Computed values

Compound, System, Method, Remark, Initial-state O 1s binding energy relative to the average for oxygen in the defect-free film [eV], Change in the atom's initial-state O 1s binding energy on introducing the defect [eV]
a-InGaZnO4 (cooling rate 270 K/ps), "O atom (bonded to 2 In and 1 Ga; 3.28 Å from the defect) at an O vacancy holding two H (charge 0; as two H on metals; the missing O was bonded to 2 Ga and 1 Zn; nearest metals Zn at 1.8 Å, Ga at 2.0 Å, Ga at 2.2 Å, In at 3.6 Å and Zn at 3.7 Å)", r2SCAN, not checked against measurements; a learned potential made the glass; includes a lasting rearrangement of the glass; with the core hole its sign may differ, -0.23, 0.07